Simulation summary

Calculations on the etch step *Hf + *OH + HF(g) + NH3(g) → *Hf-F + H2O(g) + NH3(g) (HF turning OH into H2O, with NH3 as the proton's relay) on hydroxylated monoclinic HfO2(001), with 7.6 bridging OH per nm² (1.06 nm² cell) with RPBE//r²SCAN+rVV10 (remark: not checked against measurements; a barrierless path may exist; a better way to the gas may need less; a higher saddle may lie on the way; the saddle covers only a later part of the step) yield an effective barrier including desorption, defined as the largest rise from any state to a later state of 0.89 eV. With HSE06-D3(BJ)//r²SCAN+rVV10, we obtain for the etch step *PH2 + *PH → *P + PH3(g) (PH3 forming from PH2 and a neighbouring PH; once the site has reacted with 3 HBr) on GaP(110) (clean surface) (1.25 nm² cell) (remark: not checked against measurements; a better way to the gas may need less; the initial surface may have a lower form) an overall reaction barrier, taken as the greatest climb from any state to a later one on the energy profile including desorption of 2.45 eV. With r²SCAN+rVV10 on rescaled rev-vdW-DF2 geometries, we obtain for near-surface O diffusion into the Si-terminated IrSi(011) slab (axes b < a < c, the most weakly bound atom of an adsorbed layer of 5.1 O atoms/nm² (4 per cell), with the others left on the surface, from its most stable site on the surface to that up to 2.15 Å deep) (remark: not checked against measurements; the layer reconstructs the surface, and other reconstructions may be lower; metastable, as a structure with a displaced host atom lies lower; a whole plane shifted sideways, so it may depend on the slab's size; the saddle leads to a state with another adatom moved) an overall activation barrier E$_a$ (not ZPE-corrected) of 1.37 eV. Calculations on the reaction O-H* + Zr(NMe2)4 → O-Zr(NMe2)3* + HNMe2 (first ligand exchange) on a-InGaZnO$_4$ slab with a surface OH concentration of 6.9 per nm² (1.16 nm² cell) with RPBE//r²SCAN+rVV10 (remark: r2SCAN+rVV10 missed its lab check on barriers; no saddle was found; one patch of a glass that a learned potential made; the barrier from the intact adsorbed state is unknown; the path ends above the lowest product, and the step's own rise may be far lower) yield an overall barrier for reaction and desorption, taken as the largest uphill energy difference from any earlier to any later state of 0.00 eV. With rev-vdW-DF2//r²SCAN+rVV10, we obtain for the ligand transfer F* + Al(C2H5)3 → C2H5* + AlF(C2H5)2, which hands C2H5 to a top Zr atom (originally bonded to 5 F and 3 O) on fluorinated monoclinic ZrO2(-111), with 18.0 F per nm² (1.33 nm² cell) (remark: r2SCAN+rVV10 missed its lab check on barriers; a higher saddle may lie on the way; a lower path may exist; a more strongly bound state lies off this path; the starting site has a lower form; the surface is metastable, as it has a lower form) an effective barrier including desorption, defined as the largest rise from any state to a later state of 1.30 eV. Calculations on inward hopping of H atoms at the Ti$_5$Si$_3$(0001) surface with Si/Ti termination (2.1 H atoms/nm², from its most stable site on the surface to that up to 2.15 Å deep) with RPBE on rescaled rev-vdW-DF2 geometries (remark: not checked against measurements) yield an overall activation barrier E$_a$ (not ZPE-corrected) of 0.84 eV. Calculations on the etch step (*Si)2(*SiI)SiI → the surface without it + SiI2(g) (SiI2 leaving, with its neighbour's I) on silicon (100)-(2×1) with a single iodine on each dimer atom (1.18 nm² cell) with rev-vdW-DF2//r²SCAN+rVV10 (remark: r2SCAN+rVV10 missed its lab check on barriers; a ligand bridges two atoms, which the equation doesn't show; for the first to leave a perfect terrace; includes the strain of a crowded layer; the saddle may be that of another motion) yield an effective barrier including desorption, defined as the largest rise from any state to a later state of 4.38 eV. With ωB97M-V//r²SCAN+rVV10, we obtain for the etch step *In + *PH2 + HBr(g) → *In-Br + PH3(g) (HBr turning PH2 into PH3; once the site has reacted with 2 HBr) on unpassivated InP(110) surface (1.47 nm² cell) (remark: not checked against measurements; a better way to the gas may need less; a lower path may exist; the reference surface relaxed to a lower form) an effective barrier including desorption, defined as the largest rise from any state to a later state of 1.22 eV.